monoclinic ZrO2(010) between TiN(001) electrodes with 5.5 more O per nm², O atom (bonded to 3 Zr at 2.02 to 2.12 Å; 3.5 Å from the defect's centre; 4.2 Å into the monoclinic ZrO2(010) from the electrode's outer plane) at interstitial F (2.1 Å into the monoclinic ZrO2(010) from the electrode's outer plane) in a stack | PBEsol ΔSCF on r2SCAN geometries (remark: atoms' shifts narrowly missed their lab check; one small model of the interface; includes a wider rearrangement of the stack; the shift's zero is unsure by a few tenths of an eV) | core-level O 1s binding-energy shift (relative to the mean line 3 to 5.5 Å from the metal in the monoclinic ZrO2(010) without the defect): -0.17 eV | initial-state part of the O 1s shift (relative to the mean line 3 to 5.5 Å from the metal in the monoclinic ZrO2(010) without the defect): -0.19 eV | final-state (screening) part of the O 1s shift (relative to the mean line 3 to 5.5 Å from the metal in the monoclinic ZrO2(010) without the defect): 0.02 eV
HfSiO4/Si(001), O atom (bonded to 2 Si at 1.68 to 1.78 Å and 1 Hf at 2.50 Å; 1.8 Å from the defect's centre; 0.3 Å into the amorphous HfSiO4 from the interface) at a Si dangling bond (backed by two Si and one O) (charge -1; 0.3 Å into the Si from the interface) in a stack | HSE06 ΔSCF (remark: atoms' shifts narrowly missed their lab check; one small model of the interface) | core-level O 1s binding-energy shift (relative to the same atom without the defect): -0.62 eV
nitrided SiO2 on the polar faces of 4H-SiC, O atom (bonded to 1 C at 1.43 Å and 1 Si at 1.62 Å with an angle of 135°; 2.6 Å from the defect's centre; 0.6 Å into the amorphous SiO2 from the interface at the C face (000-1) of 4H-SiC) at interstitial H (charge +1; at the interface at the C face (000-1) of 4H-SiC) in a stack | HSE06 ΔSCF (remark: atoms' shifts narrowly missed their lab check; one small model of the interface) | core-level O 1s binding-energy shift (relative to the same atom without the defect): 0.58 eV
amorphous 1:1:4 indium-gallium-zinc oxide, O atom (neighbours Ga at 1.86 Å (which has 4 O), Zn at 2.07 Å (5 O), Zn at 2.09 Å (4 O), In at 2.25 Å (5 O)), non-defective cell, melt-quench realization 5 | LAK ΔSCF on r2SCAN geometries (remark: not checked against measurements; a learned potential made the glass) | core-level O 1s binding-energy shift (relative to its element's mean in the defect-free film): -0.11 eV
amorphous 2:3:1 indium-gallium-zinc oxide, O atom (neighbours Ga at 1.83 Å (which has 4 O), In at 2.07 Å (6 O), In at 2.19 Å (5 O)), non-defective cell, melt-quench realization 6 | r2SCAN ΔSCF (remark: not checked against measurements; a learned potential made the glass) | core-level O 1s binding-energy shift (relative to its element's mean in the defect-free film): -0.02 eV
a-Ga-Zn-O (cation ratio Ga:Zn = 1:1), O atom (of a hydroxyl; neighbours Ga at 1.88 Å (which has 4 O), Zn at 2.00 Å (5 O); H at 0.966 Å; 0.97 Å from the defect) at interstitial H (charge +1; as a hydroxyl; nearest metals Ga at 2.4 Å, Zn at 2.4 Å, Ga at 3.0 Å, Zn at 3.1 Å and Zn at 3.5 Å) | HSE06 ΔSCF on r2SCAN geometries (remark: a learned potential made the glass; without the cell's charged background, about 0.2 eV higher per unit of positive charge) | core-level O 1s binding-energy shift (relative to its element's mean in the defect-free film): 2.01 eV
amorphous In3GaZn2O8 with an amorphous Al2O3 overlayer, O atom (bonded to 1 H at 0.98 Å, 2 In at 2.11 to 2.26 Å and 1 Zn at 2.18 Å; bonded to the added H; 6.2 Å into the amorphous In3GaZn2O8 from the interface) at an O vacancy with added 2 H (charge +4; 6.8 Å into the amorphous In3GaZn2O8 from the interface) in a stack | r2SCAN ΔSCF on HSE06 geometries (remark: atoms' shifts narrowly missed their lab check; one small model of the interface; includes a wider rearrangement of the stack; an unsure alignment; the passivant doesn't stay bonded at the defect; the defect has rebonded away from its first site) | core-level O 1s binding-energy shift (relative to the same atom without the defect): 2.54 eV
amorphous 2:1:3 indium-gallium-zinc oxide, O atom (neighbours Zn at 1.93 Å (which has 4 O), Zn at 1.95 Å (4 O), Zn at 2.00 Å (4 O), In at 2.22 Å (5 O)), non-defective cell, melt-quench realization 5 | LAK ΔSCF on r2SCAN geometries (remark: not checked against measurements; a learned potential made the glass) | core-level O 1s binding-energy shift (relative to its element's mean in the defect-free film): -0.28 eV